Within hybrid DFT (HSE06), the MnFe2Ga (110) surface (space group Fm-3m) (4.0 Å slab) (remark: not the ground state) is found to have a computed energy band gap of 0.00 eV.

the Sc2PdAu (110) surface (space group P4/mmm) (7.0 Å slab) was studied in hybrid DFT (HSE06) (remark: doubtful: it includes the strain energy of another functional's geometry), where its surface energy σ equals 1.21 J/m².

The (110) surface of Ta5Mn4Fe (space group P4/mmm) (6.4 Å film) was studied in HISS (remark: doubtful: it includes the strain energy of another functional's geometry), where its surface energy σ equals 2.46 J/m².

Within DFT-PBEsol, neutral As on the Se site (As_Se) (site 2 of 3) in Y6AsSe5 (space group C2/m) (supercell of 36 atoms) is found to have a mean density of states in a window of roughly ±0.4 eV centred on E_F of 0.428 states/eV per atom.

A substitutional Ag impurity at the Ir site (Ag_Ir) in A15 Nb3Ir (substitution level 1/8) was studied in PBEsol+DMFT, where its largest local d moment surviving at long times in the paramagnet equals 0.090 μ_B and its instantaneous d-shell moment (maximum over sites) equals 1.731 μ_B.

A neutral vacancy on the H sublattice (V_H) in ScHCl (space group R-3m) (supercell of 24 atoms) was studied in r²SCAN+D3(BJ)-ATM, where its mean density of states in a window of roughly ±0.4 eV centred on E_F equals 0.112 states/eV per atom.

Ti3Nb3Al10 (space group Cmmm) was studied in DFT (r2SCAN), where its mean density of states in a window of roughly ±0.4 eV centred on E_F equals 0.483 states/eV per atom.

Within DFT-PBEsol, the (11-20) surface of CsMnBiCl6 (space group P312) (6.8 Å film) is found to have a valence band maximum below the vacuum level of 6.28 eV.

Within SevenNet-l3i5 (machine-learned potential), RuCuZn2 (space group R-3m) is found to have a formation energy of 0.00 eV per atom.

Within WC, the HfTe4 (110) surface (space group P4/mcc) (18.4 Å slab) (remark: doubtful: it includes the strain energy of another functional's geometry) is found to have a surface energy σ of 0.27 J/m².

Within DFT (r2SCAN), ordered Mg2Si0.75Ge0.25 (space group Pm-3m) is found to have a CBM effective mass of 0.23 m₀.

Y2Mn3FeSi4 (space group P-4m2) was studied in PBEsol+DMFT, where its largest local d moment surviving at long times in the paramagnet equals 2.432 μ_B and its instantaneous d-shell moment (maximum over sites) equals 2.879 μ_B.

Within HISS, the LaCrS3 (001) surface (space group Pnma) (13.0 Å slab) is found to have a net magnetic moment μ of 0.60 Bohr magnetons per atom.

A substitutional Sn impurity at the In site (Sn_In) (site 2 of 2) in ordered InP0.5As0.5 (space group Pmc2_1) (substitution level 1/16) was studied in hybrid DFT (HSE06), where its computed largest energy gap near the Fermi level equals 0.699 eV and its computed energy gap between occupied and unoccupied states equals 0.000 eV.

ZnGePAs (space group Cc) was studied in r²SCAN+D3(BJ), where its formation energy equals -0.25 eV per atom.

Within DFT-PBEsol, neutral vanadium on the Ru site in V7Ru (space group Im-3m) (Ru-rich environment, 32 atoms per supercell) is found to have a formation energy E_f of 1.35 eV.